Calculated properties

Calculations on wurtsalt ZnZrN$_{2}$ with HSE06 yield a min[E$_{CB2}$(k) − E$_{CB1}$(k)] for k near the CBM (HSE06, up to 5 eV) of 1.65 eV.
With HSE06, we obtain for AlGeTe (R$\bar{3}$m) a min[E$_{CB2}$(k) − E$_{CB1}$(k)] for k near the CBM (HSE06, up to 5 eV) of 0.46 eV.
Calculations on GeICl (Pnma) (carriers: electrons) with HSE06 yield a min[E$_{CB2}$(k) − E$_{CB1}$(k)] for k near the CBM (HSE06, up to 5 eV) of 0.00 eV and a limited conduction-band DOS effective mass from HSE06 of 1.17 m_0.
With HSE06, we obtain for AsTeSe$_{2}$ (P1) a min[E$_{CB2}$(k) − E$_{CB1}$(k)] for k near the CBM (HSE06, up to 5 eV) of 0.44 eV, a HSE06 max(⟨m$_{e}$*⟩, ⟨m$_{h}$*⟩) of 0.63 m_0 and a HSE06 contrast between electron and hole directions of 9.6.
With HSE06, we obtain for GeSbS (P222$_{1}$) (carriers: electrons) a min[E$_{CB2}$(k) − E$_{CB1}$(k)] for k near the CBM (HSE06, up to 5 eV) of 0.17 eV.
With HSE06, we obtain for ZnInPS (R3m) a min[E$_{CB2}$(k) − E$_{CB1}$(k)] for k near the CBM (HSE06, up to 5 eV) of 1.19 eV.
Calculations on In$_{5}$As$_{3}$Se$_{3}$ (Pmm2) with HSE06 yield a min[E$_{CB2}$(k) − E$_{CB1}$(k)] for k near the CBM (HSE06, up to 5 eV) of 1.49 eV and a limited conduction-band DOS effective mass from HSE06 of 0.09 m_0.
With HSE06, we obtain for Ag$_{2}$S$_{3}$ (Fdd2) a min[E$_{CB2}$(k) − E$_{CB1}$(k)] for k near the CBM (HSE06, up to 5 eV) of 0.01 eV and a larger of the electron and hole density-of-states effective masses (HSE06) of 1.16 m_0.
Calculations on ordered Ga$_{0.2}$Al$_{0.8}$As (R3m) with HSE06 yield a min[E$_{CB2}$(k) − E$_{CB1}$(k)] for k near the CBM (HSE06, up to 5 eV) of 0.36 eV and a limited conduction-band DOS effective mass from HSE06 of 0.75 m_0.
With HSE06, we obtain for Li$_{2}$ZnTe$_{2}$ (Fdd2) (carriers: both) a min[E$_{CB2}$(k) − E$_{CB1}$(k)] for k near the CBM (HSE06, up to 5 eV) of 0.38 eV, a m$_{h}$* in the lightest direction (HSE06) of 0.50 m_0, a largest principal hole effective mass (HSE06) of 0.84 m_0, an assured hole DOS mass m$_{dh}$ calculated with the HSE06 hybrid functional of 0.64 m_0, a valence band complexity factor N$_{v}$*K* from HSE06 of 1.0 and an assured N$_{v}$*K* for holes (HSE06) of 1.0.
With HSE06, we obtain for Na$_{2}$Li$_{2}$Ca$_{8}$BiSb$_{3}$O$_{4}$ (Pmmm) (carriers: both) a min[E$_{CB2}$(k) − E$_{CB1}$(k)] for k near the CBM (HSE06, up to 5 eV) of 1.31 eV, a m$_{h}$* in the lightest direction (HSE06) of 0.08 m_0, a largest principal hole effective mass (HSE06) of 0.52 m_0, an assured hole DOS mass m$_{dh}$ calculated with the HSE06 hybrid functional of 0.25 m_0, a valence band complexity factor N$_{v}$*K* from HSE06 of 1.6 and an assured N$_{v}$*K* for holes (HSE06) of 1.6.
Calculations on AlSiS (R-3m) with HSE06 yield a min[E$_{CB2}$(k) − E$_{CB1}$(k)] for k near the CBM (HSE06, up to 5 eV) of 0.32 eV and a limited conduction-band DOS effective mass from HSE06 of 1.69 m_0.
Calculations on SiP (P6$_{3}$/mmc) with HSE06 yield a min[E$_{CB2}$(k) − E$_{CB1}$(k)] for k near the CBM (HSE06, up to 5 eV) of 0.00 eV and a limited conduction-band DOS effective mass from HSE06 of 2.26 m_0.
With HSE06, we obtain for ScSb$_{3}$Te$_{6}$ (R$\bar{3}$m) a min[E$_{CB2}$(k) − E$_{CB1}$(k)] for k near the CBM (HSE06, up to 5 eV) of 0.01 eV and a limited conduction-band DOS effective mass from HSE06 of 0.52 m_0.
Calculations on Sr$_{4}$Sb$_{2}$Se (Pbam) with HSE06 yield a min[E$_{CB2}$(k) − E$_{CB1}$(k)] for k near the CBM (HSE06, up to 5 eV) of 0.60 eV and a larger of the electron and hole density-of-states effective masses (HSE06) of 1.19 m_0.
Calculations on GeAsSe (Pnna) (carriers: electrons) with HSE06 yield a min[E$_{CB2}$(k) − E$_{CB1}$(k)] for k near the CBM (HSE06, up to 5 eV) of 0.03 eV and a limited conduction-band DOS effective mass from HSE06 of 1.19 m_0.
With HSE06, we obtain for BeSnP$_{2}$ (P$\bar{4}$m2) a min[E$_{CB2}$(k) − E$_{CB1}$(k)] for k near the CBM (HSE06, up to 5 eV) of 0.66 eV.
With HSE06, we obtain for GeOsS (Pmn2$_{1}$) a min[E$_{CB2}$(k) − E$_{CB1}$(k)] for k near the CBM (HSE06, up to 5 eV) of 0.53 eV.
Calculations on chalcopyrite ZnSiP$_{2}$ with HSE06 yield a min[E$_{CB2}$(k) − E$_{CB1}$(k)] for k near the CBM (HSE06, up to 5 eV) of 0.44 eV.
With HSE06, we obtain for Li$_{2}$Ca$_{4}$SbAsO$_{2}$ (P4/mmm) (carriers: both) a min[E$_{CB2}$(k) − E$_{CB1}$(k)] for k near the CBM (HSE06, up to 5 eV) of 1.31 eV, a m$_{h}$* in the lightest direction (HSE06) of 0.09 m_0, a largest principal hole effective mass (HSE06) of 0.69 m_0, an assured hole DOS mass m$_{dh}$ calculated with the HSE06 hybrid functional of 0.32 m_0, a valence band complexity factor N$_{v}$*K* from HSE06 of 2.0 and an assured N$_{v}$*K* for holes (HSE06) of 2.0.
With HSE06, we obtain for AlGeO$_{3}$ (P$\bar{3}$1m) (carriers: both) a min[E$_{CB2}$(k) − E$_{CB1}$(k)] for k near the CBM (HSE06, up to 5 eV) of 2.16 eV, a m$_{h}$* in the lightest direction (HSE06) of 0.33 m_0, a largest principal hole effective mass (HSE06) of 1.64 m_0, an assured hole DOS mass m$_{dh}$ calculated with the HSE06 hybrid functional of 0.90 m_0, a valence band complexity factor N$_{v}$*K* from HSE06 of 1.5 and an assured N$_{v}$*K* for holes (HSE06) of 1.5.
Calculations on NaCa$_{2}$SbO (P4/mmm) with HSE06 yield a min[E$_{CB2}$(k) − E$_{CB1}$(k)] for k near the CBM (HSE06, up to 5 eV) of 1.32 eV and a HSE06 max(⟨m$_{e}$*⟩, ⟨m$_{h}$*⟩) of 0.26 m_0.
Calculations on RbYTe$_{2}$ (P6$_{3}$/mmc) with HSE06 yield a min[E$_{CB2}$(k) − E$_{CB1}$(k)] for k near the CBM (HSE06, up to 5 eV) of 0.13 eV.